With r²SCAN+rVV10, we obtain for Pm-3m PrHg(110) on Pnma CaSc2O4(100) (remark: this method failed a lab check: work of separation) a work of separation W_sep of 1.16 J/m².
Calculations on a Gd3Si5/ZnSe(001) Schottky contact with r²SCAN yield a specific interfacial energy of -0.84 J/m².
Calculations on YAg(100) on a PrOBr(001) substrate with r²SCAN+rVV10 (remark: this method failed a lab check: work of separation) yield a work of separation W_sep of 0.47 J/m².
Calculations on Ir(100) on a SnF3(100) substrate with r²SCAN+rVV10 yield a closest atomic contact across the interface of 2.15 angstrom and a dipole-induced potential shift at the interface of -1.34 eV.
With r²SCAN with HSE06 band edges, we obtain for a PdCu/In2AsP(001) Schottky contact (remark: this method failed its lab check) a Schottky barrier to the conduction band of -0.08 eV and a Schottky barrier to the valence band of 0.84 eV.
Calculations on the In0.125Al0.3125Ga0.5625N–GaN heterointerface, strained to GaN (0001) with HSE06 + SOC (remark: this method failed a lab check: barrier for holes) yield a valence band offset (first layer relative to the second layer) of -0.011 eV.
Calculations on a Sm/AlSb(110) Schottky contact with r²SCAN with HSE06 band edges (remark: this method failed a lab check: a barrier's change between two contacts on one III–V crystal; this method failed a lab check: a barrier's change between two nitrides or other such compounds on Si or Ge; 4f levels left out) yield a Schottky barrier to the conduction band of 1.00 eV and a Schottky barrier to the valence band of 0.57 eV.
Calculations on the amorphous Al2O3–Mo3V interface with r²SCAN with HSE06 band edges (remark: a learned potential made the glass; doubtful) yield a Schottky barrier to the valence band of 4.352 eV.
Calculations on the HfO2(101) (tetragonal zirconia type)/TiN(001) interface with r²SCAN+rVV10 (remark: this method failed a lab check: a work of adhesion's change between two substrates) yield a work of separation W_sep of 1.61 J/m², a metal–substrate work of adhesion Wa (not exceeding 2σ_metal) of 1.61 J/m² and a contact angle of 95 degrees.
With r²SCAN+rVV10, we obtain for F-43m ScPtSb(110) on F-43m ScNiBi(110) a work of separation W_sep of 3.07 J/m², a closest atomic contact across the interface of 2.58 angstrom and a dipole-induced potential shift at the interface of 0.32 eV.
With r²SCAN+rVV10 with HSE06 band edges, we obtain for Te(10-10)/Y2O3(110) a valence band offset (film relative to the substrate) of 2.40 eV and a conduction band offset (film relative to the substrate) of -2.87 eV.
With r²SCAN+rVV10 with HSE06 band edges, we obtain for hexagonal CdSe(10-10) contacted by TbTe(100) (remark: this method failed a lab check: a barrier's change between two metals on one substrate; 4f levels left out) a Schottky barrier to the conduction band of -0.11 eV and a Schottky barrier to the valence band of 1.57 eV.
Calculations on the AlN–Al0.375Ga0.625N heterointerface, strained to GaN (0001) with HSE06 + SOC yield a conduction band offset (second layer relative to the first layer) of -0.944 eV, a theoretical Eg(first layer) of 5.080 eV and a theoretical Eg(second layer) of 3.881 eV.
With r²SCAN+rVV10, we obtain for Fm-3m CoSi2(111) on R-3m Ba3P2O8(0001) (remark: this method failed a lab check: work of separation) a work of separation W_sep of 0.34 J/m².
With r²SCAN+rVV10 with HSE06 band edges, we obtain for InNbO4(010) contacted by LiPb(01-12) (remark: this method failed a lab check: a barrier's change between two metals on one substrate) a Schottky barrier to the conduction band of 0.93 eV and a Schottky barrier to the valence band of 3.94 eV.
Calculations on LaScO3(100) on a Mo(110) substrate with r²SCAN+rVV10 (remark: an idealized interface; this method failed its lab check) yield a clamped-ion inverse interface capacitance of -1.9 m²/F and an additional equivalent oxide thickness (EOT) with clamped ions of -0.6 angstrom.